Computed values

Task: estimate the PBEsol result for the point defect Sn_Ge⁰ (next to 1 Si and 3 Sn) in SnSi2Ge3 in P3m1 (24-atom host supercell).
Answer: density of states within about 0.4 eV of the Fermi energy 0.125 states/eV per atom

Q: What does rev-vdW-DF2 give for TaTiSi4 in Amm2?
A: The density of states within about 0.4 eV of the Fermi energy is 0.402 states/eV per atom.

Q: What does PBE give for the point defect Zn_In (site 8 of 8) in In8N7As in Cm (12.5% Zn doping) (remark: doubtful)?
A: The density of states within about 0.4 eV of the Fermi energy is 0.162 states/eV per atom.

Q: What does r2SCAN give for Zr substituting for Y in tetragonal YC2 in I4/mmm (1 in 8)?
A: The density of states within about 0.4 eV of the Fermi energy is 0.262 states/eV per atom.

Task: estimate the PBE result for the point defect Ga_Zr⁰ in GaZr2 in I4/mcm (24-atom host supercell).
Answer: density of states within about 0.4 eV of the Fermi energy 0.963 states/eV per atom

Q: What does LDA give for the point defect Cl_S (next to 3 Mo) in MoTiS4 in P-6m2 (6.25% Cl doping)?
A: The density of states within about 0.4 eV of the Fermi energy is 0.263 states/eV per atom.

Task: estimate the PBE result for the point defect Al_Si (3-fold site) in Si2CGe in R3m (1 out of 14).
Answer: density of states within about 0.4 eV of the Fermi energy 0.182 states/eV per atom

Q: What does LDA give for Nb substituting for Ta in TaMoS2Se2 in P3m1 (1 in 4) (remark: doubtful)?
A: The density of states within about 0.4 eV of the Fermi energy is 0.364 states/eV per atom.

Q: What does AM05 give for IrO2 in Pa-3?
A: The density of states within about 0.4 eV of the Fermi energy is 0.619 states/eV per atom.

Task: estimate the rev-vdW-DF2 result for the point defect Ru_Co in B2 AlCo (25% Ru doping) (remark: doubtful: the average over energy may be far from the value at the Fermi level itself, and can even change the other way).
Answer: density of states within about 0.4 eV of the Fermi energy 0.361 states/eV per atom

Task: estimate the r2SCAN result for LaRuSi in P4/nmm.
Answer: density of states within about 0.4 eV of the Fermi energy 0.642 states/eV per atom

Q: What does vdW-DF-C09 give for HfTaSi in Fmmm?
A: The density of states within about 0.4 eV of the Fermi energy is 0.529 states/eV per atom.

Task: estimate the PBE result for Cd substituting for Li in ScLiSn in F-43m (1 in 8).
Answer: density of states within about 0.4 eV of the Fermi energy 0.276 states/eV per atom

Q: What does r2SCAN+D3(BJ) give for WTaS4 in P-3m1?
A: The density of states within about 0.4 eV of the Fermi energy is 0.315 states/eV per atom.

Task: estimate the PBE result for Si8GeC7 in Pm.
Answer: density of states within about 0.4 eV of the Fermi energy 0.109 states/eV per atom

Task: estimate the r2SCAN result for Al4Cu15 in P4/mmm.
Answer: density of states within about 0.4 eV of the Fermi energy 0.299 states/eV per atom

Task: estimate the PBEsol result for Lu substituting for Y in YGe3 in C2/c (1 in 8).
Answer: density of states within about 0.4 eV of the Fermi energy 0.328 states/eV per atom

Task: estimate the r2SCAN result for Fe4CoMnO8 in F-43m.
Answer: density of states within about 0.4 eV of the Fermi energy 0.503 states/eV per atom, spin polarization P close to the Fermi level -97.34 % and largest atomic spin magnetic moment 4.234 Bohr magnetons

Task: estimate the PBE result for the point defect V_Pd⁰ in Heusler GaPd2Li (32-atom host supercell) (remark: doubtful).
Answer: density of states within about 0.4 eV of the Fermi energy 0.364 states/eV per atom

Task: estimate the r2SCAN result for ordered Si0.5Sn0.125Ge0.375 in Pm-3m.
Answer: density of states within about 0.4 eV of the Fermi energy 0.554 states/eV per atom

Q: What does WC give for the point defect Be_Ni⁰ in NiBe4Si in F-43m (24-atom host supercell)?
A: The density of states within about 0.4 eV of the Fermi energy is 0.236 states/eV per atom.

Task: estimate the PBEsol result for Nb2CO in R-3m.
Answer: density of states within about 0.4 eV of the Fermi energy 0.348 states/eV per atom

Task: estimate the PBEsol result for ordered BaSi0.5Ge1.5 in C2221.
Answer: density of states within about 0.4 eV of the Fermi energy 0.357 states/eV per atom and mixing enthalpy with respect to I41/amd BaGe2 and I41/amd BaSi2 1.537 meV/atom

Q: What does r2SCAN give for A15 Ta3Ge in Pm-3n?
A: The density of states within about 0.4 eV of the Fermi energy is 0.820 states/eV per atom.